1. the gas-phase dissociative ionization e⁻ + SnMe3(GeH3) → SnMe3⁺ + GeH3 + 2 e⁻: r²SCAN-D4//ωB97X-D3(BJ) (remark: not checked against measurements) 0 K thermochemical threshold energy 9.04 eV